Simulation summary

Crystal  Symmetry  System  Theory  Remark  Maximum site-projected spin moment [μ_B]
hexagonal YGaO3  P63cm  Se substituting for Ga, 1 in 6  hybrid DFT (HSE06)  doubtful: differences from other cells or methods may come from unequal k-meshes, smearings or other settings  0.235